At the r²SCAN+rVV10 level, amorphous GeSbSe (atomic ratio Ge:Sb:Se = 10:29:61) (remark: a learned potential made the glass) shows a density d of 4.92 g cm⁻³.
At the DFT (r2SCAN) level, a gallium atom occupying a zinc site in amorphous ZnSnO3 (avg. over sites) (remark: the same calculation in HSE06 failed its lab check; a learned potential made the glass; only 1 of 6 sites gave a value) shows an ε(+/−) − Ev of 2.12 eV.
According to r²SCAN+rVV10, amorphous SbSe9 (remark: a learned potential made the glass; this method failed its lab check; its conductivities tend to be low) has an Allen–Feldman thermal conductivity κAF at T = 600 K of 0.132 W/(m K).
According to r²SCAN+rVV10, amorphous Si36H35C29 at 2.078 g/cm³ (remark: a learned potential made the glass) has a harmonic cV at 100 K of 0.209 J/g·K, a harmonic cV at 150 K of 0.389 J/g·K, a harmonic cV at 200 K of 0.568 J/g·K, a harmonic cV at 250 K of 0.733 J/g·K, a harmonic cV at 300 K of 0.875 J/g·K and a harmonic cV at 400 K of 1.09 J/g·K.
At the r²SCAN+rVV10 level, amorphous AsTeSe (atomic ratio As:Te:Se = 29:18:53) (remark: a learned potential made the glass; this method failed its lab check; its conductivities tend to be low) shows a thermal conductivity (Allen-Feldman, 300 K) of 0.144 W/(m K) and a 300 K thermal diffusivity of 0.110 mm²/s.
According to DFT (r2SCAN), amorphous Sn58In19Si13Ga10 oxide (remark: a learned potential made the glass) has a static dielectric constant of 12.226.
At the r²SCAN+rVV10 level, amorphous Al–Mg–Ca–O–N (29.7 at.% Al, 11.2 at.% Mg, 7.8 at.% Ca, 27.2 at.% O and 24.1 at.% N) (remark: a learned potential made the glass) shows a density d of 2.98 g cm⁻³.
According to r²SCAN with HSE06's shift, amorphous GeTeSe (atomic ratio Ge:Te:Se = 34:40:26) (remark: a learned potential made the glass) has an index of refraction at 1550 nm of 3.599.
According to a learned potential, amorphous Ga12Ge11Se77 has a volumetric mass density of 4.204 g cm⁻³, an atomic number density of 32.810 atoms/nm³ and an average coordination number of 2.522.
According to r²SCAN+rVV10, amorphous Ge30Si30Se40 (remark: a learned potential made the glass) has a density d of 3.98 g cm⁻³.
According to hybrid DFT (HSE06), interstitial F in amorphous Hf2Si2O5N2 (remark: this method failed its lab check in oxides; a learned potential made the glass; the carrier often lies away from the defect) has a σ[ε(0/-1)] over sites, level referenced to the VBM of 0.19 eV.
According to DFT (r2SCAN), interstitial Cu in amorphous SnO2 (mean over sites, Fermi level at the valence band's top, against fcc Cu) (remark: the same calculation in HSE06 failed its lab check; a learned potential made the glass) has a formation energy of the defect with charge +3 of -2.66 eV, a formation energy of the defect with charge +2 of -2.45 eV and a formation energy of the defect with charge +1 of -0.75 eV.
At the r²SCAN+rVV10 level, amorphous GeAsSe (atomic ratio Ge:As:Se = 25:28:47) (remark: a learned potential made the glass) shows a volumetric mass density of 4.484 g cm⁻³, a Young's modulus of 21.906 GPa, an average coordination number of 2.773, a mean bond distance of 2.427 angstrom and a formation energy relative to the pure elements of -0.091 eV/atom.
According to r²SCAN with HSE06's shift, amorphous Sn16.5Ga13.6In6.6O63.3 (remark: a learned potential made the glass) has an index of refraction at 633 nm of 2.031.
According to r²SCAN+rVV10, amorphous In30.8Ga9.2O60 (remark: a learned potential made the glass) has a volumetric mass density of 6.605 g cm⁻³, a Young's modulus of 107.408 GPa, a mean number of nearest neighbours around a cation of 5.450, a mean bond distance of 2.113 angstrom and a formation energy relative to the pure elements of -1.827 eV/atom.
At the hybrid DFT (HSE06) level, electrons trapped by the film itself in amorphous AlN (remark: this method missed its lab check in oxides; a learned potential made the glass; often inside a band) shows a standard deviation over sites of the vertical charge transition level above the VBM, charge -1 to -2 of 0.19 eV.